First-principles data

Q: What does scalar-relativistic r2SCAN give for an isolated neutral W–Pb atom pair (unrestricted formalism, lowest electronic state obtained)?
A: The ⟨S²⟩ at 0.45 Å is 2.01, the ⟨S²⟩ at 0.5 Å is 0.00, the ⟨S²⟩ at 0.6 Å is 0.00, the ⟨S²⟩ at 0.7 Å is 0.00, the ⟨S²⟩ at 0.8 Å is 0.00 and the ⟨S²⟩ at 0.9 Å is 0.00.

Task: estimate the ωB97X-D3(BJ) result for gaseous LuBr3 (name: lutetium tribromide).
Answer: ω_1 (harmonic, 6 modes in ascending order) 32 cm⁻¹, ω_2 (harmonic, 6 modes in ascending order) 52 cm⁻¹, ω_3 (harmonic, 6 modes in ascending order) 53 cm⁻¹, ω_4 (harmonic, 6 modes in ascending order) 217 cm⁻¹, ω_5 (harmonic, 6 modes in ascending order) 267 cm⁻¹ and ω_6 (harmonic, 6 modes in ascending order) 267 cm⁻¹

Q: What does r2SCAN+rVV10 give for wurtzite Ga$_{0.75}$Sc$_{0.25}$N with 8.33% La on the cation sublattice (fully relaxed, single Ga$_{32}$Sc$_{12}$La$_4$N$_{48}$ SQS)?
A: The mean in-plane Born effective charge of N (plane normal to c) is -2.91 e and the mean Z*$_{zz}$ of N (z ∥ c) is -3.04 e.

Q: What does DFT-r2SCAN give for an In atom (bonded to 5 O; 3.84 Å from the defect) at interstitial H (charge -1; as H on metal; nearest metals In at 1.9 Å, In at 2.1 Å, In at 3.6 Å, In at 3.7 Å and In at 3.8 Å) in amorphous In-Zn oxide (In:Zn = 2:1) (remark: such values missed their lab check, which had only other elements; a learned potential made the glass; usually not the lowest form at this charge)?
A: The ¹¹⁵In quadrupolar coupling constant C_Q is 250 MHz and the η (EFG) is 0.29.

Q: What does HSE06 on r2SCAN geometries give for an In atom (bonded to 5 O at 2.08 to 2.24 Å) in indium gallium oxide (amorphous, 2 In per 1 Ga) (melt-quench model no. 1, without defects) (remark: such values missed their lab check, which had only other elements; a learned potential made the glass)?
A: The ¹¹⁵In quadrupolar coupling constant C_Q is 205 MHz.

Q: What does scalar-relativistic ωB97M-V give for an isolated neutral H–Mn atom pair (ΔE = E$_{pair}$ − ΣE_atom, lowest electronic state identified) (remark: not checked against measurements)?
A: The interaction energy at a separation of 0.05 Å is 5047.4 eV, the interaction energy at a separation of 0.07 Å is 3203.7 eV, the interaction energy at a separation of 0.1 Å is 1902.5 eV, the interaction energy at a separation of 0.125 Å is 1346.0 eV, the interaction energy at a separation of 0.15 Å is 1002.4 eV and the interaction energy at a separation of 0.2 Å is 608.5 eV.

Task: estimate the ωB97M-V/SMD//B3LYP-D4 result for the transition state in the aqueous cleavage of the Si-Si bond of SiH3-SiH3 (a cluster model of silicon) by H3PO4 (3 further explicit waters, etchant at 1 mol/L, direct path with no adduct; at this point: Si-O forms, Si-Si breaks and 2 H transfers).
Answer: Si–Si(leaving group) Wiberg bond index 0.24, net atomic charge of the silicon centre from intrinsic atomic orbitals 0.89 e, leaving-silicon IAO charge -0.14 e and Wiberg bond order of the Si–O bond being formed 0.57

Task: estimate the binary-encounter-Bethe (BEB) theory on Hartree-Fock orbitals with an ωB97M-V threshold result for gaseous GeMe2(OMe) (name: methoxodimethylgermanium) (remark: not checked against measurements).
Answer: peak electron-impact TICS 13.5 Å² and electron energy at the peak of the ionisation cross section 74 eV

Task: estimate the r2SCAN ΔSCF on HSE06 geometries result for a Hf atom (bonded to 5 O at 1.89 to 2.17 Å; 2.8 Å into the amorphous Hf0.5Zr0.5O2 from the SiO2/Hf0.5Zr0.5O2 interface nearest the channel's lower face) in a stack of Hf$_{0.5}$Zr$_{0.5}$O$_2$/SiO$_2$/Si(001) (remark: atoms' shifts narrowly missed their lab check; one small model of the interface; a final state kept from drawing electrons into an empty level; the frozen core made Hf's shifts 21% too large in test molecules).
Answer: ΔBE(Hf 4f) vs. the amorphous Hf$_{0.5}$Zr$_{0.5}$O$_2$ interior mean 0.01 eV

Task: estimate the r2SCAN ΔSCF on r2SCAN+rVV10 geometries result for an N atom (bonded to 2 C and Zr; one of 2 alike) of intact adsorbed Zr(NMe2)4 on half-monolayer (2×1) phase of O in triply coordinated sites on Mo(110) (at a coverage of 0.89/nm²) (remark: not checked against measurements; partly dissociated, with a bond stretched by over 18%; the hole is probably overscreened in this small cell).
Answer: N 1s XPS chemical shift vs. N bonded to 2 C and Zr in gas-phase Zr[N(CH3)2]4 (adsorbate-free surface work function added) 0.23 eV and final-state (screening) part of the N 1s shift (relative to N bonded to 2 C and Zr in gaseous Zr(NMe2)4, after adding the adsorbate-free surface's work function) -1.44 eV

Q: What does ωB97X-D3(BJ) give for the transition state of the gas-phase ligand exchange Co(CH2CHCH2)(CO)3 + SiH2Cl2 → CoH(CO)3 + SiHCl2CH2CHCH2 (singlet path)?
A: The magnitude of the imaginary wavenumber is 205 cm⁻¹, the Co–Si distance for the extra bond between the two reactants is 2.35 Å, the MBO of the extra Co–Si bond between the two reactants is 0.56 and the Hirshfeld partial charge summed over the first reactant's atoms is 0.13 e.

Task: estimate the rev-vdW-DF2 on r2SCAN+rVV10 geometries result for one Nb atom on free-standing monolayer h-BN with a four-atom hole (one N and its three neighbours) whose 6 rim atoms are replaced by O (remark: the same calculation in r2SCAN+rVV10 missed its lab check).
Answer: E$_{sheet}$ + E$_{free}$ atom − E$_{sheet}$+atom at the most stable site 0.87 eV and lowest-energy-site energy with respect to an adatom on the pristine monolayer 0.17 eV

Q: What does r2SCAN + a Boltzmann size-effect model give for ordered PtCd$_{0.5}$Zn$_{0.5}$ (P4/mmm, no. 123) (monocrystalline with (111) top facet, current flow along [1$\bar{1}$0], zero surface specularity) (remark: not checked against measurements; its bulk resistivity comes from a calculation that missed its lab check)?
A: The line resistivity at 295 K (5 nm CD, aspect ratio 1) is 29.9 μΩ-cm, the line resistivity at 295 K (10 nm CD, aspect ratio 1) is 17.0 μΩ-cm and the line resistivity at 295 K (20 nm CD, aspect ratio 1) is 10.4 μΩ-cm.

Task: estimate the PBE0-D3(BJ)//ωB97X-D3(BJ) result for gaseous Ta(NMe2)2 (name: bis(dimethylamido)tantalum) (remark: not checked against measurements).
Answer: vertical ionization energy 5.63 eV, AEA 0.13 eV and E(neutral) − E(anion) at the anion's equilibrium geometry 0.34 eV

Q: What does DFT-r2SCAN give for ZrO$_2$ (P4$_2$/nmc, no. 137) (tetragonal structure, in tension along [001], other stresses relaxed) (remark: past the first instability in r2SCAN)?
A: The lateral strain ε$_{lat}$ parallel to [100] at 5% axial extension is -0.5 %, the lateral strain ε$_{lat}$ parallel to [100] at 7.5% axial extension is -0.6 %, the lateral strain ε$_{lat}$ parallel to [100] at 10% axial extension is -0.8 %, the lateral strain ε$_{lat}$ parallel to [100] at 12.5% axial extension is -0.9 %, the lateral strain ε$_{lat}$ parallel to [100] at 15% axial extension is -1.1 % and the lateral strain ε$_{lat}$ parallel to [100] at 17.5% axial extension is -1.2 %.

Q: What does transition-state theory on ωB97M-V//r2SCAN+rVV10 give for the reaction SiCl2(g) + Cl* → SiCl3* (insertion in a surface bond) at a surface Si atom on Cl-passivated Si(001)-(2×1) (2.36 nm² surface cell) (remark: not checked against measurements)?
A: The log10 r (r in s⁻¹ per free site), from the gas phase at 1 Torr and 400 °C is -1.1, the log10 r (r in s⁻¹ per free site), from the gas phase at 1 Torr and 600 °C is -0.6, the log10 r (r in s⁻¹ per free site), from the gas phase at 1 Torr and 800 °C is -0.1, the log10 r (r in s⁻¹ per free site), from the gas phase at 1 Torr and 1000 °C is 0.2, the log₁₀ of the first-order rate constant for reaction from the adsorbed state, in s⁻¹, at 400 °C is 7.5 and the log₁₀ of the first-order rate constant for reaction from the adsorbed state, in s⁻¹, at 600 °C is 8.4.

Task: estimate the r2SCAN on r2SCAN+rVV10 geometries result for a surface Ti atom (bonded to 5 N, and to 2 C of the adsorbate; 0.1 Å below the adsorbate-free surface's top heavy atom; one of 2 alike) beside intact adsorbed pyridine on bare (100) face of TiN (at a coverage of 0.86/nm²).
Answer: ground-state q$_{Bader}$(Ti) 1.84 e and Ti Bader charge (core-hole state, incl. hole charge) 1.46 e

Q: What does r2SCAN+rVV10 give for a 3-atom Au cluster on Ru(0001) (lowest flat-lying form) (remark: the program warned about an electronic state)?
A: The shortest Au-Au bond length in the cluster is 2.74 Å, the closest contact with a surface Ru atom is 2.68 Å, the net atomic charge summed over the cluster, Bader method is -0.71 e, the cluster net spin magnetic moment from Hirshfeld analysis is 0.0 Bohr magnetons and the metal–support adhesion energy of the whole cluster, with the free cluster held in its adsorbed shape (positive if bound) is 8.07 eV.

Q: What does HSE06 (relaxed in HSE06) give for interstitial molecular O$_2$ in amorphous indium zinc oxide (In:Zn = 1:2) (at a site beside a void where it rests at charge 0 as a triplet O2 molecule, with O bonded to no metal, and O bonded to Zn at 2.34 Å, Zn at 2.44 Å, Fermi level at the conduction band minimum, against O2 gas) (remark: a learned potential made the glass; not checked against measurements, and a related check on crystals missed; without dispersion; one site in one model)?
A: The formation energy in charge state -1 is 0.81 eV and the formation energy in charge state -2 is 0.54 eV.

Task: estimate the HSE06 ΔSCF on r2SCAN+rVV10 geometries result for a Si atom (in ClH7HfN3Si; bonded to 2 H, 2 N and Cl) of the adsorbed product of the step Hf-N-H* + SiH2Cl2 → Hf-N-SiH2Cl* + HCl (earlier: HfCl4 binds at N-H and loses Cl as HCl, then NH3 replaces the grafted group's Cl with NH2, releasing HCl (three times)) on NH$_2$/NH-terminated β-Si$_3$N$_4$(0001) with 6.0 NH$_2$ nm⁻² and 6.0 NH nm⁻² (at a coverage of 0.67/nm²) (remark: its lab check passed, but had no case like this; the product may have lower forms).
Answer: Si 2p3/2 binding energy (referenced to the vacuum level of the adsorbate-free surface, calibrated to one measured line) 104.08 eV and silicon 2p3/2 core-electron binding energy shift (ΔCEBE) from the same level in the substrate -0.60 eV

Task: estimate the rev-vdW-DF2 result for the reaction RhF* + H* → Rh* + HF* on Rh(111) (remark: the saddle is only one stage's, and another may be higher; DFT didn't follow the whole path).
Answer: transition-state Rh–F bond length for the bond being broken 2.05 Å, length of the forming F-H bond in the transition state 1.41 Å, ν$_{imag}$ of the transition state (magnitude, slab frozen) 544 cm⁻¹, net Bader charge of the adsorbate at the transition state -0.04 e and ZPVE correction to the forward barrier height -0.07 eV

Task: estimate the DFT-PBEsol result for P42/nmc tetragonal HfO$_2$, Nd on 18.8% of cation sites, compensating O vacancies on 4.69% of O sites (fully relaxed, single Hf$_{26}$Nd$_6$O$_{61}$ SQS) (remark: not checked against measurements; the tetragonal cell is distorted, and is tetragonal only on average; nearer to cubic than to tetragonal).
Answer: average ion-clamped dielectric constant ε$_∞$ 5.03

Q: What does DFT-r2SCAN give for a Mg atom occupying a Ge lattice site (Mg$_{Ge}$) in alpha-quartz GeO$_2$ (charge state -2)?
A: The mean Bader charge on 4 O atoms at 1.9 Å from the defect centre is -1.31 e, the mean Bader charge on 2 Ge atoms at 3.1 Å from the defect centre is 2.46 e, the mean Bader charge on 2 Ge atoms at 3.2 Å from the defect centre is 2.46 e, the Bader charge of one O atom 3.3 Å from the defect center is -1.26 e, the mean Bader charge on 3 O atoms at 3.4 Å from the defect centre is -1.26 e and the mean Bader charge on 2 O atoms at 3.7 Å from the defect centre is -1.26 e.

Q: What does r2SCAN+rVV10//rev-vdW-DF2 give for an adlayer of EtCp on Si-terminated CoSi2(111) (surface cell area 1.49 nm²) (remark: not checked against measurements)?
A: The mean reaction energy per adsorbate for forming the adlayer from CH$_4$(g) and H$_2$(g), at 0.7 nm⁻² is 6.90 eV, the mean reaction energy per adsorbate for forming the adlayer from CH$_4$(g) and H$_2$(g), at 1.3 nm⁻² is 6.97 eV, the mean reaction energy per adsorbate for forming the adlayer from CH$_4$(g) and H$_2$(g), at 2.0 nm⁻² is 6.99 eV, the mean reaction energy per adsorbate for forming the adlayer from CH$_4$(g) and H$_2$(g), at 2.7 nm⁻² is 7.09 eV, the mean reaction energy per adsorbate for forming the adlayer from CH$_4$(g) and H$_2$(g), at 4.0 nm⁻² is 7.52 eV and the mean reaction energy per adsorbate for forming the adlayer from CH$_4$(g) and H$_2$(g), at 4.7 nm⁻² is 7.79 eV.

Task: estimate the LAK with a full core hole on r2SCAN geometries result for an O atom (neighbours In at 2.08 Å (which has 5 O), In at 2.11 Å (5 O), In at 2.14 Å (6 O)) in InGaZnO$_4$ in the amorphous phase (defect-free, melt-quenched sample 4, broadened by 1 eV, energy scale aligned to the experimental peak of ZnO) (remark: not checked against measurements; a learned potential made the glass).
Answer: X-ray absorption cross-section σ at O K-edge peak 1 of 3 0.81 Mb, σ$_{peak}$ (O K-edge, 2nd of 3 peaks) 0.79 Mb and σ$_{peak}$ (O K-edge XAS, peak 3 of 3) 0.36 Mb

Task: estimate the ωB97M-V//ωB97X-D3(BJ) result for the gas-phase dissociation SnMe2(tBu)⁺ → SnMe2⁺ + tBu (remark: not checked against measurements).
Answer: energy change on dissociation at 0 K 2.76 eV

Task: estimate the HSE06-D3(BJ)//r2SCAN+rVV10 result for the reaction O-H* + HfCl4 → O-HfCl3* + HCl on a-Al$_2$O$_3$ (7.2 OH/nm²) (1.11 nm² supercell) (remark: r2SCAN+rVV10 missed its lab check on barriers; one patch of a glass that a learned potential made; other bonds change too; the saddle may be that of another motion; the slab has a lower form).
Answer: saddle-point energy relative to the isolated reactants -1.88 eV

Task: estimate the TASK on r2SCAN geometries result for crystalline germanium (Fd-3m) with 3.4×10²⁰ cm⁻³ of silicon impurities occupying 0.781% of the lattice sites (neutral dopants arranged periodically, fixed undoped r2SCAN cell, without spin-orbit interaction, E$_c$ evaluated at L) (remark: not checked against measurements).
Answer: doping-induced valence band edge shift (aligned at the host cores) -0.005 eV, Bloch spectral weight of the VB edge 100 %, fraction of the valence band edge state on silicon 0.5 %, change in CBM energy due to doping, with the host atom cores as reference 0.001 eV, conduction-band-edge spectral weight after doping 100 % and Si character of the CBM 0.6 %

Q: What does r2SCAN+rVV10 give for a surface O atom (bonded to H and 3 In; 0.1 Å above the adsorbate-free surface's top heavy atom) beside reacted acetic acid (split into C2H3O2 (on In) and H (on O)) on bare (111) surface of cubic bixbyite In$_2$O$_3$ (at a coverage of 0.56/nm²) (remark: other products may be lower)?
A: The oxygen–hydrogen bond length is 0.96 Å, the min. O-In bond distance is 2.29 Å and the distance from O to its farthest bonded In neighbor is 2.37 Å.

Task: estimate the HSE06//r2SCAN+rVV10 result for the removal of one surface atom as GeI2(g) on Ge(111) with one H on every top Ge atom after H→I exchange of 7.2 per nm² (1.25 nm² surface cell) (remark: not checked against measurements; an upper bound).
Answer: E$_{removal}$ (easiest site found, any ligands from the surface) 2.92 eV

Task: estimate the rev-vdW-DF2 result for Pt(111) with adsorbed PtF$_5$ (remark: this method missed its lab check on binding energies).
Answer: harmonic Gibbs free energy of adsorption at 10 Pa and 200 °C -2.15 eV, harmonic Gibbs free energy of adsorption at 10 Pa and 300 °C -1.87 eV and harmonic Gibbs free energy of adsorption at 10 Pa and 400 °C -1.59 eV

Q: What does ωB97X-D3(BJ) give for gaseous SiMeF2⁺ (singlet, cation of: difluoro(methyl)silicon)?
A: The energy of zero-point vibrations is 1.170 eV, the min. harmonic vib. freq. is 44 cm⁻¹ and the ω$_{max}$ (harmonic) is 3174 cm⁻¹.